DFT results

| formula | space group | case | functional | remark | formation energy per atom [eV/atom] | lab value |
|---|---|---|---|---|---|---|
| Ga2TeSe | - | 2D form | DFT (PBE) | - | -0.47 | - |
| La4N3HF2 | Pm | - | DFT (PBE) | doubtful: it includes the strain energy of another functional's geometry | -2.20 | - |
| TiWN | Cm | - | PET-MAD-S 1.6 (machine-learned potential) | - | -0.93 | - |
| Hf4Zr2CN5 | Cm | - | PET-OMat-S (machine-learned potential) | - | -1.70 | - |
| δ′-NbN | - | - | DFT-LDA | doubtful: it includes the strain energy of another functional's geometry | -1.76 | NbN (hexagonal): formation enthalpy -56.8 kcal/mol |
| HfSnTeSSe2 | - | sheet | r2SCAN meta-GGA | doubtful: it includes the strain energy of another functional's geometry | -0.86 | - |
| SnSi5Ge5C | Pm | - | DFT (PBEsol) | doubtful: it includes the strain energy of another functional's geometry | 0.20 | - |
| Cs3RbF4 | Pm-3m | - | r2SCAN meta-GGA | - | -2.85 | - |
| Ti2CoAl3 | Pmm2 | - | r2SCAN+rVV10 | doubtful: it includes the strain energy of another functional's geometry | -0.38 | - |
| L10 FeNi | P4/mmm | - | SevenNet-0 (machine-learned potential) | - | -0.06 | - |
| Ba4Zr2SnPbO12 | I4/mmm | - | vdW-DF-C09 | doubtful: it includes the strain energy of another functional's geometry | -3.02 | - |
| LaYO3 | P-3m1 | - | DFT (PBEsol) | - | -3.53 | - |
| Bi4Sb4Te11Se | Pm | - | MACE-MPA-0 (machine-learned potential) | doubtful: it includes the strain energy of another functional's geometry | -0.21 | - |
| Nb2WMo2 | R-3m | - | PET-OMat-S (machine-learned potential) | - | -0.07 | - |
| Al3InN4 | Cm | - | MACE-MPA-0 (machine-learned potential) | - | -1.02 | - |
| beta-CsCrCl3 | - | - | r2SCAN meta-GGA | not the ground state; doubtful: it includes the strain energy of another functional's geometry | -1.80 | - |